crystal, symmetry, system, functional, remark, result
beta-Si3N4, -, averaged over directions, r²SCAN + Boltzmann transport (3- and 4-phonon scattering), this method missed its lab check; this method makes the pure crystal's conductivity far too high, lattice thermal conductivity κ_pure at 300 K (no phonon-isotope scattering) 216 W m⁻¹ K⁻¹
bare Ru(0001) surface, -, "surface Ru atom (bonded to H and 9 Ru; level with the adsorbate-free surface's top heavy atom) beside reacted Hf(MeCp)2Me(OMe) (split into C13H17HfO (on Ru) and CH3 (on Ru)), coverage 0.63 per nm²", PBEsol ΔSCF on r²SCAN+rVV10 geometries, "its lab check passed, but had no case like this; other products may be lower", "binding energy of the Ru 3d5/2 photoemission line (zero at the Fermi level, calibrated using one measured line) 279.71 eV; XPS chemical shift of Ru 3d5/2 from the substrate component -0.28 eV"
In5 cluster adsorbed on graphene, -, lowest heaped or upright form, r²SCAN+rVV10, -, "shortest In-In distance in the cluster 2.84 Å; d_min to surface C 3.40 Å; sum of the Bader charges of the cluster atoms 0.23 e; cluster net spin magnetic moment from Hirshfeld analysis 0.8 μ_B; E_adh (vs. isolated cluster at its as-adsorbed geometry, positive if bound) 0.81 eV"
pristine monoclinic HfO2(-111), -, "Cl atom (in Cl2Hf; bonded to Hf) of the adsorbed product of the step HfCl3* → HfCl2* + Cl* (earlier: HfCl4 dissociates at its bond to Cl), coverage 0.76 per nm²", r²SCAN ΔSCF on r²SCAN+rVV10 geometries, not checked against measurements; the product may have lower forms, "Cl 2p3/2 core-electron binding energy shift (ΔCEBE) relative to Cl bound to Hf in an isolated HfCl4 molecule -2.31 eV; initial-state contribution to the Cl 2p3/2 core-level shift relative to Cl bonded to Hf in gas-phase HfCl4 -1.35 eV; Cl 2p3/2 core-level shift minus its initial-state part, relative to Cl bonded to Hf in gas-phase HfCl4 -0.96 eV"
one bismuth atom on an unsupported 1T-phase ZrS2 monolayer with one sulfur vacancy on the upper side, -, where it lands from below, r²SCAN+rVV10, -, QB(Bi) -0.40 e; site-projected moment of Bi (Hirshfeld scheme) 0.52 μ_B; total magnetisation 1 μ_B; shortest Bi–Zr interatomic distance 3.06 Å
Cu, Fm-3m, "free-standing 0.72 nm thick (100) film, 4 atomic layers, with 7.8 O atoms/nm² adsorbed in an ordered layer on the top face", PBEsol on rescaled r²SCAN geometries, not checked against measurements, "oxygen adsorption energy ΔE_ads per adatom (referenced to ½ O2, negative if favorable, without zero-point correction) -2.03 eV"
adsorbed CH2C(O)CHCO on Ni(111), -, -, RPBE//rev-vdW-DF2, the same calculation in rev-vdW-DF2 missed its lab check, "E_form (ref. CH4(g), H2O(g), H2(g)) 7.02 eV"
"La,Ti-codoped t-ZrO2 (P42/nmc) with 6.25% La and 3.12% Ti on the cation sublattice and 1.56% of O sites vacant for charge compensation", -, "stress-free, one quasi-random Zr29La2TiO63 cell", LDA, not checked against measurements, "minimum pseudocubic lattice parameter 5.072 Å; middle pseudocubic lattice parameter 5.073 Å; max(apc, bpc, cpc) 5.123 Å"
C2H5 adsorbed on the nitrogen-terminated (10-11) face of epsilon-phase TaN, -, -, rev-vdW-DF2, -, "d(C_ads–Ta_surf), shortest 2.31 Å; d(H_ads–Ta_surf), shortest 2.05 Å; longest C–H bond in the adsorbed species 1.16 Å; C–C bond distance in the adsorbate 1.53 Å"
neutral Sr atom interacting with a neutral Nb atom in vacuum, -, "lowest electronic state found, head-on collision, by centre-of-mass energy", scalar-relativistic CCSD(T), not checked against measurements, distance of closest approach at 3 eV 1.985 Å; distance of closest approach at 10 eV 1.717 Å; distance of closest approach at 30 eV 1.461 Å; distance of closest approach at 100 eV 1.169 Å; distance of closest approach at 300 eV 0.911 Å; distance of closest approach at 1000 eV 0.648 Å
the reaction CH* → C* + H* on Ru/Si-terminated CsCl-type RuSi(110), -, -, rev-vdW-DF2, not checked against measurements, reaction energy at infinite separation of the adsorbed species 0.42 eV
amorphous 4:1:1 indium-gallium-zinc oxide, -, "O atom (bonded to 2 In and 1 Ga; to 3 In and 1 Ga without the defect; 3.09 Å from the defect) at an O vacancy (charge +2; the missing O was bonded to 3 In and 1 Zn; nearest metals In at 2.4 Å, In at 2.6 Å, Zn at 2.6 Å, In at 2.7 Å and In at 3.3 Å)", HSE06 on r²SCAN geometries, "such values missed their lab check; a learned potential made the glass; the sign means little, as η is near 1", ¹⁷O quadrupole coupling constant (C_Q) -2.93 MHz